Computed values

| crystal | symmetry | system | experiment | theory | remark | formation energy [eV per atom] |
|---|---|---|---|---|---|---|
| In3Ga2AsSb4 | Cm | - | - | r2SCAN+rVV10+SOC | doubtful: it includes the strain energy of another functional's geometry | -0.22 |
| Ag4Ga4TeSSe6 | P1 | - | - | DFT (PBEsol) | - | -0.30 |
| V6Ga2CN | C2/m | - | - | DFT-LDA | doubtful: it includes the strain energy of another functional's geometry | -0.72 |
| HfZr2NbN4 | P4/mmm | - | - | SG4 | doubtful: it includes the strain energy of another functional's geometry | -1.69 |
| rutile germanium oxide | P42/mnm | - | formation enthalpy = -138.7 kcal/mol (tetragonal, 298 K) | DFT (PBEsol) | - | -1.76 |
| Mg3Sn5O8 | Cmm2 | two-dimensional (2D) nanosheet, 1-layer | - | r2SCAN+D3(BJ) | - | -1.74 |
| Mn2AuN | R-3m | - | - | r2SCAN meta-GGA | doubtful: it includes the strain energy of another functional's geometry | -0.25 |
| Zn6S5Te | C2 | - | - | DFT-LDA | doubtful: it includes the strain energy of another functional's geometry | -0.81 |
| FePtNi2 | I-4m2 | - | - | PET-OMat-S (machine-learned potential) | - | -0.17 |
| LuS2 | P21/c | - | - | r2SCAN meta-GGA | doubtful: it includes the strain energy of another functional's geometry | -1.87 |
| LuCo2Ge2 | I4/mmm | - | - | r2SCAN meta-GGA | - | -0.51 |
| HfTiAg2 | P4mm | - | - | optB86b-vdW | doubtful: it includes the strain energy of another functional's geometry | -0.09 |
| Sr2Ni3Pd3Sn | P1 | - | - | DFT (PBEsol) | - | -0.28 |
| AgPdAuSn4 | P2/m | - | - | r2SCAN+SOC | doubtful: it includes the strain energy of another functional's geometry | -0.14 |
| SnPbO3 | R-3 | - | - | r2SCAN meta-GGA | doubtful: it includes the strain energy of another functional's geometry | -1.62 |
| InAl4P4As | Imm2 | - | - | r2SCAN meta-GGA | - | -0.64 |
| CsRbCu2F6 | I422 | - | - | MS2 | doubtful: it includes the strain energy of another functional's geometry | -1.97 |
| FrPbSb | C2/m | - | - | r2SCAN meta-GGA | - | -0.44 |
| La3YAg4O4 | I4mm | - | - | r2SCAN meta-GGA | - | -2.18 |
| V3CrSe8 | R-3m | - | - | r2SCAN meta-GGA | doubtful: it includes the strain energy of another functional's geometry | -0.78 |
| europium oxybromide (EuOBr) | P4/nmm | - | - | r2SCAN meta-GGA | doubtful: it includes the strain energy of another functional's geometry | -2.80 |
| Zr2TiN2 | C2/m | - | - | r2SCAN meta-GGA | - | -1.65 |
| ScGeBiTe4 | R3m | - | - | r2SCAN+rVV10 | doubtful: it includes the strain energy of another functional's geometry | -0.59 |
| SnSi4C3Ge2 | Imm2 | - | - | PET-OMat-S (machine-learned potential) | doubtful: it includes the strain energy of another functional's geometry | 0.25 |